Computed values

Gd2Ru2O7 (Fd-3m) / DFT (r2SCAN) / crystal density 7.79 g/cm³ / energy relative to the most stable decomposition products -14 meV/atom / cohesive energy 6.08 eV/atom
CoFeB8 (1 1 1) (P2/m) / DFT (r2SCAN) / work function Φ 5.03 eV
Ti2ZnBi3 (P-4m2) / DFT (r2SCAN) / crystal density 9.80 g/cm³ / energy relative to the most stable decomposition products 99 meV/atom / cohesive energy 3.04 eV/atom / D(EF) 0.52 per eV per atom
aluminum monotelluride (AlTe) (C2/m) / r²SCAN+rVV10 / shear modulus 13 GPa / Young's modulus 33 GPa